Calculated properties

Q: What does r²SCAN give for half-Heusler LiAlSi?
A: The pressure coefficient dν/dP of the highest optical mode at Γ is 7.60 cm⁻¹ per GPa, the Grüneisen parameter γ of the highest Γ-point mode is 1.36, the pressure-induced shift rate of the highest-frequency Raman peak is 7.60 cm⁻¹ per GPa, the minimum Grüneisen parameter of zone-center modes above 50 cm⁻¹ is 1.31 and the bulk modulus B under hydrostatic conditions is 67 GPa.

Q: What does r2SCAN+D4 give for tetragonal Br2 Pt2 Te1 in I-4m2?
A: The mean atomic volume is 26.8 A^3/atom.

Q: What does HSE06 give for rhombohedral beryllium carbonate (BeCO3) in R-3c?
A: The computed minimum direct band gap is 6.88 eV, the density is 3.22 g cm⁻³ and the decomposition energy ΔE_d (compound minus competing phases) is 314 meV/atom.

Task: estimate the r2SCAN+rVV10 result for cubic strontium tetrafluoroborate (Sr(BF4)2) in Fm-3m.
Answer: magnetic moment 0.00 μ_B/atom

Q: What does r2SCAN+rVV10 give for cubic Mg1 Ru2 Zr1 in Fm-3m?
A: The mean atomic volume is 15.8 A^3/atom.

Experiment gives Fe1 P1 S1 (P21/c) a band gap of 0.25 eV (arsenopyrite type, ceramic, thermal gap, from data above 500 K, resistivity versus temperature).
Q: What does GW (G0W0 from r2SCAN) give for monoclinic Fe1 P1 S1 in P21/c (start: r²SCAN)?
A: The computed E_g is 0.84 eV.

Task: estimate the r2SCAN, averaged at 300 K result for trigonal silver selenate (Ag2SeO4) in P31m.
Answer: direction-averaged hole mass 1.44 m_e

Task: estimate the HSE06 result for cubic F6 Ga1 K2 Li1 in Fm-3m.
Answer: computed minimum direct band gap 9.03 eV